Simulation summary

Q: What does r2SCAN give for Hf1 Nb1 Sn1 in P4/nmm, tetragonal?
A: The average imaginary part of the interband relative permittivity (800–2500 nm) is 33.

Task: estimate the r2SCAN result for Cu1 Ga4 Pt1 Sc2 in Amm2, orthorhombic.
Answer: average imaginary part of the interband relative permittivity (800–2500 nm) 31

Task: estimate the r2SCAN result for TaV4Ru5 in P4/mmm.
Answer: average imaginary part of the interband relative permittivity (800–2500 nm) 43

Task: estimate the r2SCAN result for Ni12Pd2Si7 in P-6.
Answer: average imaginary part of the interband relative permittivity (800–2500 nm) 26

Q: What does r2SCAN give for Cu3 Si1 in I4/mmm, tetragonal?
A: The average imaginary part of the interband relative permittivity (800–2500 nm) is 19.

Q: What does r2SCAN give for Ca1 Ir5 P2 in Immm, orthorhombic?
A: The average imaginary part of the interband relative permittivity (800–2500 nm) is 27.

Task: estimate the r2SCAN result for La4Rh3Cu in Pmm2.
Answer: average imaginary part of the interband relative permittivity (800–2500 nm) 28

Q: What does r2SCAN give for Hf1 Mn2 W1 in P4/mmm, tetragonal?
A: The average imaginary part of the interband relative permittivity (800–2500 nm) is 16.

Q: What does r2SCAN give for Rh2FeSi in I4/mmm?
A: The average imaginary part of the interband relative permittivity (800–2500 nm) is 16.

Task: estimate the r2SCAN result for YNiGe in Pnma.
Answer: average imaginary part of the interband relative permittivity (800–2500 nm) 18

Q: What does r2SCAN give for Ti3ZnIn2 in P4/mmm?
A: The average imaginary part of the interband relative permittivity (800–2500 nm) is 28.

Task: estimate the r2SCAN result for Co1 Ti2 Zr1 in Cmcm, orthorhombic.
Answer: average imaginary part of the interband relative permittivity (800–2500 nm) 34

Q: What does r2SCAN give for Ag3 Au4 Ge1 in I4/mmm, tetragonal?
A: The average imaginary part of the interband relative permittivity (800–2500 nm) is 39.

Task: estimate the r2SCAN result for La6 Pt1 Rh1 Ru2 in R3, rhombohedral.
Answer: average imaginary part of the interband relative permittivity (800–2500 nm) 31

Q: What does r2SCAN give for Ge1 P3 Rh6 Sc1 in P-6, hexagonal?
A: The average imaginary part of the interband relative permittivity (800–2500 nm) is 32.

Task: estimate the r2SCAN result for Sb3 Sn3 Zr10 in P-62m, hexagonal.
Answer: average imaginary part of the interband relative permittivity (800–2500 nm) 32

Task: estimate the r2SCAN result for ordered Hf2.5Ti0.5In2 in P4/mmm, tetragonal.
Answer: average imaginary part of the interband relative permittivity (800–2500 nm) 29

Q: What does r2SCAN give for Bi1 Ca5 Pt2 in I4/mcm, tetragonal?
A: The average imaginary part of the interband relative permittivity (800–2500 nm) is 22.

Task: estimate the r2SCAN result for Ge3 Pd2 Ru1 Sc3 in Amm2, orthorhombic.
Answer: average imaginary part of the interband relative permittivity (800–2500 nm) 24

Q: What does r2SCAN give for Pd5 Se1 in Cmmm, orthorhombic?
A: The average imaginary part of the interband relative permittivity (800–2500 nm) is 52.

Task: estimate the r2SCAN result for Au1 Cu2 La3 in P-3m1, trigonal.
Answer: average imaginary part of the interband relative permittivity (800–2500 nm) 23

Q: What does r2SCAN give for In2 Pd1 Ti1 in P4/mmm, tetragonal?
A: The average imaginary part of the interband relative permittivity (800–2500 nm) is 34.

Q: What does r2SCAN give for Ga1 Pt4 Ti1 Zn2 in P4/mmm, tetragonal?
A: The average imaginary part of the interband relative permittivity (800–2500 nm) is 27.

Q: What does r2SCAN give for SrCoGa6 in P4/mmm?
A: The average imaginary part of the interband relative permittivity (800–2500 nm) is 39.